Computed values

Sc2O3 (scandium oxide) [C2/m, no. 12] by r²SCAN+rVV10 -> formation energy per atom -3.84 eV/atom [measured: Sc2O3 (cubic, Ia-3): formation enthalpy -1908 kJ/mol (298 K)]